(3 OH + H2O)/AlN(0001) with one adsorbate atop every surface Al, band of the O-H stretch of hydrogen-bonded OH2 bonded to Al (the 4th highest in wavenumber of 6 such; one mode per cell), lateral cell size 1.0 nm² / r2SCAN+rVV10 (remark: the slab has an unscreened polarization field; noisy force constants) / Cartesian force constant between the bond's two atoms (along the bond) 28.1 eV/Å²
hydroxylated β-Ga2O3(010) (5.8 terminal OH/nm², 5.8 bridging OH/nm²), band of the O-H stretch of hydrogen-bonded OH bonded to two Ga (the 2nd highest in wavenumber of 4 such; 2 modes per cell), lateral cell size 1.4 nm² / r2SCAN+rVV10 (remark: noisy force constants) / Cartesian force constant between the bond's two atoms (along the bond) 37.7 eV/Å²
a-SiO2 surface at a coverage of 4.1 OH/nm², band of the symmetric C-H stretch of CH3 bonded to Si (2 modes per cell) at the reacting site after the step O-H* + SiMe3(NMe2) → O-SiMe2(NMe2)* + CH4, lateral cell size 1.5 nm² / r2SCAN+rVV10 (remark: one small patch, and a learned potential made the glass; noisy force constants; the product may have lower forms) / Cartesian force constant between the bond's two atoms (along the bond) 30.2 eV/Å²
fluorinated bixbyite In2O3(111), with 10.1 F per nm², band of the In-F stretch of F bonded to In (one mode per cell), lateral cell size 1.8 nm² / r2SCAN+rVV10 (remark: one of several forms of this termination; noisy force constants) / Cartesian force constant between the bond's two atoms (along the bond) 18.0 eV/Å²